Computed values

crystal; space group; case; method; remark; result
Rh; Fm-3m; randomly placed interstitial B atoms, 2.9 per 100 lattice sites; r2SCAN on PBEsol geometries; -; density of states at the Fermi level 1.2 states/(eV atom)
Ir; Fm-3m; free-standing 1.36 nm thick (110) film, 10 atomic layers; PBEsol + non-self-consistent spin-orbit coupling on rescaled r2SCAN geometries; -; density of states at the Fermi level 1.23 states/(eV atom)
Al; Fm-3m; free-standing 0.92 nm thick (111) film, 4 atomic layers; r²SCAN; -; density of states at the Fermi level 0.426 states/(eV atom)
ruthenium monoaluminide; No. 221; free-standing (110) slab, 1.9 nm thick,, thickness of 9 atomic planes; PBEsol on rescaled r2SCAN geometries; functionals differ widely on its moments; density of states at the Fermi level 0.882 states/(eV atom)
moly disilicide; No. 139; free-standing (001) slab, 0.78 nm thick,, 6-atomic-layer slab, Si-terminated on both sides, unrelaxed spacing of 1.29 Å to the subsurface Mo layer, ordered N adlayer of 9.7 atoms/nm² on the top surface; PBEsol on rescaled r2SCAN geometries; -; density of states at the Fermi level (per atom of the conductor) 0.582 states/(eV atom)
Pt; Fm-3m; free-standing 0.73 nm diameter [111] nanowire, 19 atoms per repeat; GGA-PBEsol; -; density of states at the Fermi level 1.62 states/(eV atom)
intermetallic Ni2Al3; No. 164; vacancies created by randomly removing Ni atoms, 3.0 defects per 100 lattice sites, i.e. 8% of the Ni sublattice; LDA on PBEsol geometries; -; density of states at the Fermi level 0.30 states/(eV atom)
Ag; Fm-3m; free-standing 1.9 nm thick (111) film, 8 atomic layers; PBEsol + non-self-consistent spin-orbit coupling on rescaled r2SCAN geometries; -; density of states at the Fermi level 0.285 states/(eV atom)